DFT results

Within r²SCAN, an O vacancy near the interface of ZrO2/SiO2 on Si(001) (3.7 Å into the amorphous ZrO2 from interface 3, the second interface of SiO2 with ZrO2, at a site bonded to 3 Zr) (remark: one site in one model; shallow levels aren't counted) is found to have a preferred charge state for a Fermi level at the Si valence-band edge of 1 e and a stable defect charge at the n-type limit of the Si gap (E_F = E_CBM) of 0.00 e.